First-principles data

compound & symmetry & system & functional & result \\
\hline
HgZn3Se3Te & Pmm2 & - & AM05+U & theoretical smallest direct gap 0.565 eV \\
PtSBr2 & P21/m & -2% biaxial strain in the (100) plane & r2SCAN+rVV10 & lowest optical phonon at the zone centre (negative if imaginary) 35.23 cm⁻¹ \\